First-principles data

At the r2SCAN level, chalcopyrite MgSiN$_2$ (I$\bar{4}$2d, No. 122) shows a largest squared electromechanical coupling factor for thickness-shear vibration of 6.2 %, a max. e31,f (clamped film) of 1.24 C m⁻² and a highest piezoelectric harvester figure of merit of 17.5 GPa.
At the r2SCAN level, BaSr2MoN4 (Pmn21) shows a largest squared electromechanical coupling factor for thickness-shear vibration of 23.6 %, a max. e31,f (clamped film) of 1.40 C m⁻² and a highest piezoelectric harvester figure of merit of 14.9 GPa.
At the r2SCAN level, MgInGaF6 (P312) shows a largest squared electromechanical coupling factor for thickness-shear vibration of 0.8 %, a max. e31,f (clamped film) of 0.18 C m⁻² and a highest piezoelectric harvester figure of merit of 0.42 GPa.
At the r2SCAN level, BiMg$_2$ScO$_6$ (R3, No. 146) shows a largest squared electromechanical coupling factor for thickness-shear vibration of 0.4 %, a max. e31,f (clamped film) of 0.41 C m⁻² and a highest piezoelectric harvester figure of merit of 1.4 GPa.
According to r2SCAN, Na$_6$ZnS$_4$ (P6$_3$mc, No. 186) has a largest squared electromechanical coupling factor for thickness-shear vibration of 4.9 %, a max. e31,f (clamped film) of 0.33 C m⁻² and a highest piezoelectric harvester figure of merit of 1.4 GPa.
At the r2SCAN+U and HSE06 level, MnHfTiO$_6$ (P4$_2$nm, No. 102) shows a largest squared electromechanical coupling factor for thickness-shear vibration of 0.0 %, a max. e31,f (clamped film) of 0.05 C m⁻² and a highest piezoelectric harvester figure of merit of 0.01 GPa.
According to r2SCAN, MgZnS$_2$ (Cm, No. 8) has a largest squared electromechanical coupling factor for thickness-shear vibration of 3.9 %, a max. e31,f (clamped film) of 0.40 C m⁻² and a highest piezoelectric harvester figure of merit of 2.2 GPa.
According to r2SCAN, Cu$_2$BeSnS$_4$ (I$\bar{4}$2m, No. 121) has a largest squared electromechanical coupling factor for thickness-shear vibration of 0.4 %, a max. e31,f (clamped film) of 0.14 C m⁻² and a highest piezoelectric harvester figure of merit of 0.2 GPa.